HISS run on tetragonal ordered Ti4FeZn0.5Cd0.5 (space group No. 139) finished: calculated band gap = 0.00 eV
r²SCAN+rVV10 run on orthorhombic MnAlF5 (space group No. 71) finished: calculated band gap = 3.67 eV
HSE run on orthorhombic LiTlBr2 (space group No. 63) finished: calculated band gap = 3.90 eV
rVV10 run on rhombohedral Cd3GeI8 (space group No. 166) finished: calculated band gap = 1.51 eV
HSE06+D3(BJ) run on triclinic C2ClNO (space group No. 2) finished: calculated band gap = 5.13 eV
DFT-LDA run on tetragonal Hf2PdAu3 (space group No. 99) finished: calculated band gap = 0.00 eV
HSE run on monoclinic BaAu2SiSe2Te2 (space group No. 5) finished: calculated band gap = 1.59 eV
optB88-vdW run on orthorhombic Fr2TlIn3Cl6 (space group No. 38) (remark: doubtful: the cells may differ in a second way, such as a distortion that only some of them made, so their differences needn't come from the stated change) finished: calculated band gap = 2.16 eV